Computed values

Crystal  Space group  Case  Functional  Remark  Result
monoclinic HfO2  P21/c, No. 14  Hg-on-Hf substitution, spin state with total moment 1 μB for defect charge +1 and 0 μB for defect charge 0  HISS + one-dimensional multiphonon theory with HSE06 coupling  the host also self-traps holes; such values missed their lab check badly, and real capture can be far faster  hole trapping cross-section at room temperature, direct multiphonon mechanism, trap charge 0 before capture 2.4e-16 cm²
α-quartz SiO2  P3221  Pt on Si's site, net spin 1 μB at charge +1 and 2 μB at charge 0  r2SCAN + one-dimensional multiphonon theory with HSE06 coupling  the spin is unsure; a lower electronic state was found; depends on where the coupling is taken; such values missed their lab check badly, and real capture can be far faster  hole trapping cross-section at room temperature, direct multiphonon mechanism, trap charge 0 before capture 3.2e-15 cm²
wurtzite GaN  P63mc, No. 186  Sc-on-Ga substitution adjacent to a missing N atom, total magnetic moment 0 μB for q = +3 and 1 μB for q = +2, metastable configuration at q = +2  DD-r2SCAN + one-dimensional multiphonon theory with HSE06 coupling  the pair isn't bound at some charges; one vibration describes it poorly; other routes probably dominate; the repulsion is overstated; such values missed their lab check badly, and real capture can be far faster  hole trapping cross-section at room temperature, direct multiphonon mechanism, trap charge +2 before capture 3.2e-22 cm²
diamond cubic Si  Fd-3m  interstitial H, net spin 1 μB at charge 0 and 0 μB at charge -1, in a metastable form at charge 0  DD-r2SCAN + one-dimensional multiphonon theory with HSE06 coupling  one charge is never the lowest (negative U); other routes probably dominate; such values missed their lab check badly, and real capture can be far faster  σ_n(T = 300 K) for direct multiphonon capture of an electron at a defect of charge 0 1.2e-19 cm²
β-Si3N4  P63/m, No. 176  Re-on-Si substitution, total magnetic moment 0 μB for q = -1 and 1 μB for q = -2, metastable configuration at q = -1  DD-r2SCAN + one-dimensional multiphonon theory with HSE06 coupling  one charge is never the lowest (negative U); other routes probably dominate; such values missed their lab check badly, and real capture can be far faster  hole trapping cross-section at room temperature, direct multiphonon mechanism, trap charge -2 before capture 6.1e-23 cm²
monoclinic Ga2O3  -  As-on-O substitution, O site type: 3 × Ga at mean 1.87 Å, spin polarization 1 μB at q = +2 and 0 μB at q = +1, metastable minimum used for q = +2  HSE06 + one-dimensional multiphonon theory  one charge is never the lowest (negative U); the carrier changes its orbital on the way; other routes probably dominate; depends on where the coupling is taken; such values missed their lab check badly, and real capture can be far faster  σ_n(T = 300 K) for direct multiphonon capture of an electron at a defect of charge +2 5.9e-21 cm²; σ_n(T = 150 K) for direct multiphonon capture of an electron at a defect of charge +2 2.2e-22 cm²; σ_n(T = 450 K) for direct multiphonon capture of an electron at a defect of charge +2 7.9e-20 cm²; C_n (300 K, direct multiphonon capture, defect charge q = +2 before capture) 1.3e-13 cm³/s; apparent activation energy for thermally activated electron capture, from σ_n(T) near 300 K, capture at charge +2 0.16 eV
4H-SiC  P63mc  vanadium (V, which isn't a vacancy) on Si's site, on the quasi-cubic site of Si, net spin 0 μB at charge +1 and 1 μB at charge 0  HSE06 + one-dimensional multiphonon theory  such values missed their lab check badly, and real capture can be far faster  hole trapping cross-section at room temperature, direct multiphonon mechanism, trap charge 0 before capture 1e-18 cm²; hole trapping cross-section at 150 K, direct multiphonon mechanism, trap charge 0 before capture 1.2e-18 cm²; hole trapping cross-section at 450 K, direct multiphonon mechanism, trap charge 0 before capture 1.2e-18 cm²; C_p (300 K, direct multiphonon capture, defect charge q = 0 before capture) 9.3e-12 cm³/s; activation energy of the hole capture cross section near 300 K for charge state 0 0.00 eV